Task: estimate the transition-state theory on r2SCAN+rVV10 with RPBE's prefactor result for an adsorbed Ti monomer on Co(0001) stretched biaxially by 3% (remark: not checked against measurements; only a scale, as the barrier is under 3 kT).
Answer: surface-diffusion hop rate per path, lowest-barrier direction, 400 °C 3e+11 s⁻¹

Q: What does transition-state theory on RPBE with r2SCAN+rVV10's prefactor give for a single niobium atom on the (110) face of tungsten (remark: the same calculation in r2SCAN+rVV10 missed its lab check on barriers)?
A: The surface-diffusion hop rate per path, lowest-barrier direction, 25 °C is 62 s⁻¹, the surface-diffusion hop rate per path, lowest-barrier direction, 100 °C is 7700 s⁻¹, the surface-diffusion hop rate per path, lowest-barrier direction, 250 °C is 1.9e+06 s⁻¹ and the surface-diffusion hop rate per path, lowest-barrier direction, 400 °C is 4e+07 s⁻¹.